a-SiO₂ on a-InGaZnO₄ (model 2), In atom (bonded to 5 O at 2.05 to 2.21 Å; 5.7 Å from the defect's centre; 3.4 Å into the amorphous InGaZnO4 from the interface) at an O vacancy with added H (charge +3; 0.6 Å into the amorphous InGaZnO4 from the interface) in a stack
functional: HSE06 hybrid DFT
remark: one small model of the interface; includes a wider rearrangement of the stack; atoms move off their sites; the passivant doesn't stay bonded at the defect
q_IAO(In) in the ground state: 1.24 e